When Ta2ZrK3O9 (P-3m1, trigonal) is calculated with r²SCAN, the density of states within about 0.4 eV of the Fermi level is 0.396 states/eV per atom.
When ScMnS2 (P4/mmm) is calculated with RPA@PBEsol (remark: doubtful: it includes the strain energy of another functional's geometry), the energy of mixing from ScS and MnS in the Fm-3m structure is -20.86 meV/atom.
We ran EAM (force field) on PdTa4 (P-1, triclinic) and found that its elastic constant C44 is 82.52 GPa, its Poisson's ratio (Hill average) is 0.347, its longitudinal speed of sound in a polycrystal is 4.079 km/s, its transverse speed of sound in a polycrystal is 1.973 km/s and its elastic Debye temperature is 252.4 K.
When Te3As4 (C2/m) is calculated with rev-vdW-DF2, the lattice constant a is 6.952 Å, the lattice constant b is 4.014 Å and the lattice constant c is 26.29 Å.
We ran r²SCAN on Cu2ScYO4 (P-3m1, trigonal) and found that its mean electron effective mass is 0.94 electron masses.
When a Cu2NiRh(100) slab (I-4m2, tetragonal) (3.6 Å film) is calculated with r²SCAN, the density of states within about 0.2 eV of the Fermi level is 0.790 states/eV per atom, the spin polarisation near the Fermi level is -49.59 % and the largest spin moment on one atom is 0.820 μB.
We ran MS1 on Zr2Si (I4/mcm, tetragonal) and found that its density of states within about 0.4 eV of the Fermi level is 0.560 states/eV per atom.
When a Zr-on-Ta substitution (Zr(Ta)) in Al5Ni2Ta (I4/mmm, tetragonal) (1 in 5) is calculated with HSE06 (remark: doubtful: it includes the strain energy of another functional's geometry), the substitution energy is -1.08 eV.